Simulation summary

- the reaction CH3CH2OH* → CH3CHOH* + H* on Ru(0001) precovered with 9.8 CO per nm², 1.02 nm² cell: harmonic transition-state theory on RPBE//rev-vdW-DF2 (remark: the barrier may be too high, as the path starts above the reactants' lowest state; the reactant is unbound in this method, so this means little) log10 k_fwd (s⁻¹) at 200 °C -4.5, log10 k_fwd (s⁻¹) at 300 °C -1.5, log10 k_fwd (s⁻¹) at 400 °C 0.6
- the reaction CF3C(O)2CHC(CF3)O* + O* → CF3C(O)2CC(CF3)O* + OH* on Ir(100): harmonic transition-state theory on r2SCAN+rVV10//rev-vdW-DF2 (remark: the same calculation in rev-vdW-DF2 missed its lab check on barriers) log10 of the forward reaction rate per site in s⁻¹ at unit coverages and 200 °C 1.2, log10 of the forward reaction rate per site in s⁻¹ at unit coverages and 300 °C 3.3, log10 of the forward reaction rate per site in s⁻¹ at unit coverages and 400 °C 4.8, log10 of the site-normalized backward rate constant in s⁻¹ at unit coverages, 300 °C 0.1
- bond-breaking step N₂O* → NO* + nitrogen adatom on molybdenum (110) with a preadsorbed N(CH₃)₂ density of 4.5 nm⁻², 1.12 nm² cell: harmonic transition-state theory on r2SCAN+rVV10//rev-vdW-DF2 (remark: the same calculation in rev-vdW-DF2 missed its lab check on clean surfaces' barriers; an adsorbed state may be short-lived; it may split as it lands; the layer rearranges into a higher form than its reference, and a lower one may exist; no saddle, as the path falls straight to the products) log10 k_fwd (s⁻¹) at 200 °C 9.8, log10 k_fwd (s⁻¹) at 300 °C 10.5, log10 k_fwd (s⁻¹) at 400 °C 11.1
- cyclo[CH(SiH)CHCHCHCH]* splitting into cyclo[CH(Si)CHCHCHCH]* and H* on Si-terminated HfSi(210) (lattice axes b < c < a): harmonic transition-state theory on r2SCAN+rVV10//rev-vdW-DF2 (remark: the same calculation in rev-vdW-DF2 missed its lab check on barriers) log10 k_fwd (s⁻¹) at 200 °C 6.3, log10 k_fwd (s⁻¹) at 300 °C 7.6, log10 k_fwd (s⁻¹) at 400 °C 8.4, log10 of the site-normalized backward rate constant in s⁻¹ at unit coverages, 300 °C 10.8
- surface reaction of adsorbed Si₃H₈ with adsorbed Br, giving adsorbed SiH₃SiH₂SiH₂ and HBr, on Si-terminated tetragonal MoSi₂(112) carrying 6.5 pre-adsorbed Br per nm², 1.24 nm² cell: harmonic transition-state theory on r2SCAN+rVV10//rev-vdW-DF2 (remark: the same calculation in rev-vdW-DF2 missed its lab check on clean surfaces' barriers; the surface itself rearranges; the layer has a lower arrangement that the search missed; the barrier may be too high, as the path starts above the reactants' lowest state; the layer rearranges into a higher form than its reference, and a lower one may exist) log10 of the forward reaction rate per site in s⁻¹ at unit coverages and 200 °C -12.0, log10 of the forward reaction rate per site in s⁻¹ at unit coverages and 300 °C -7.9, log10 of the forward reaction rate per site in s⁻¹ at unit coverages and 400 °C -4.9
- reaction Rh(EtCp)(cod)* + O* → Rh(EtCp)* + cyclo[CH(O)CH2CH2CHCHCH2CH2CH]* on Rh(111) precovered with 7.6 O per nm², 1.57 nm² cell, cod: 1,5-cyclooctadiene: harmonic transition-state theory on RPBE//rev-vdW-DF2 (remark: includes a transfer of charge that depends on the cell, and is probably overstated; the layer has a lower arrangement that the search missed; the barrier may be too high, as the path starts above the reactants' lowest state; the layer rearranges into a higher form than its reference, and a lower one may exist; the search may have missed a lower arrangement of the layer; only an estimate, as no saddle converged; may be too fast, as any rise to the separated fragments isn't counted) log10 of the forward reaction rate per site in s⁻¹ at unit coverages and 200 °C -17.9, log10 of the forward reaction rate per site in s⁻¹ at unit coverages and 300 °C -12.6, log10 of the forward reaction rate per site in s⁻¹ at unit coverages and 400 °C -8.8
- reaction Ti(CH3CH(CH3)O)3(CH3C(CH3)O)* → Ti(CH3CH(CH3)O)3* + CH3C(CH3)O* on Si/Ti-terminated C54-TiSi2(131) (axes a < b < c): harmonic transition-state theory on rev-vdW-DF2 (remark: this method missed its lab check on barriers) log10 k_fwd (s⁻¹) at 200 °C 5.1, log10 k_fwd (s⁻¹) at 300 °C 6.5, log10 k_fwd (s⁻¹) at 400 °C 7.5, log10 of the site-normalized backward rate constant in s⁻¹ at unit coverages, 300 °C -5.6
- AlH(CH₃)₂* + CuI* → AlH(CH₃)₂I* + Cu* on Al/Cu-terminated θ-CuAl₂(101): harmonic transition-state theory on rev-vdW-DF2 (remark: this method missed its lab check on barriers) log10 of the forward reaction rate per site in s⁻¹ at unit coverages and 200 °C 6.4, log10 of the forward reaction rate per site in s⁻¹ at unit coverages and 300 °C 7.5, log10 of the forward reaction rate per site in s⁻¹ at unit coverages and 400 °C 8.2
- Langmuir–Hinshelwood step Ni(tmeda)Cl₂* + AlH₂* → Ni(tmeda)Cl* + AlH₂Cl* on Al-terminated NiAl(100), tmeda: tetramethylethylenediamine: harmonic transition-state theory on r2SCAN+rVV10//rev-vdW-DF2 (remark: the same calculation in rev-vdW-DF2 missed its lab check on barriers; the barrier may be too low, as DFT didn't follow the whole path; the barrier may be far too high, as the path may not begin at the reactant's lowest pose) log10 of the forward reaction rate per site in s⁻¹ at unit coverages and 200 °C 3.4, log10 of the forward reaction rate per site in s⁻¹ at unit coverages and 300 °C 5.2, log10 of the forward reaction rate per site in s⁻¹ at unit coverages and 400 °C 6.5, log10 of the site-normalized backward rate constant in s⁻¹ at unit coverages, 300 °C 4.4
- cleavage of AlH₂* into AlH* and H* on Al/Cu-terminated η2-CuAl(001) (setting with b shortest and a longest): harmonic transition-state theory on optB88-vdW//rev-vdW-DF2 (remark: the same calculation in rev-vdW-DF2 missed its lab check on barriers) log10 k_fwd (s⁻¹) at 200 °C 7.5, log10 k_fwd (s⁻¹) at 300 °C 8.6, log10 k_fwd (s⁻¹) at 400 °C 9.3, log10 of the site-normalized backward rate constant in s⁻¹ at unit coverages, 300 °C 8.1
- CH₃OH(a) → CH₃(a) + OH(a), RuAl(110), Al/Ru termination: harmonic transition-state theory on rev-vdW-DF2 (remark: this method missed its lab check on barriers; the path may rise further; only an estimate, as no saddle converged) log10 k_fwd (s⁻¹) at 200 °C 5.1, log10 k_fwd (s⁻¹) at 300 °C 6.2, log10 k_fwd (s⁻¹) at 400 °C 7.0, log10 of the site-normalized backward rate constant in s⁻¹ at unit coverages, 300 °C -3.4, log10 of the probability of reaction per surface impingement from the gas at 300 °C -4.2